bare Pt(111), surface Pt atom (bonded to 9 Pt, and to Si of the adsorbate; 0.1 Å above the adsorbate-free surface's top heavy atom) beside reacted SiH4 (split into SiH (on Pt) and 3 × H (on Pt)), coverage 0.94 per nm² by r2SCAN on r2SCAN+rVV10 geometries (remark: other products may be lower) → Bader charge of Pt (ground state) -0.49 e, Bader charge of Pt (with the core hole, counting its charge) -0.35 e